MgAg$_{2}$SiS$_{4}$ (I$\bar{4}$2m) by DFT-HSE06 => calculated band gap 2.7 eV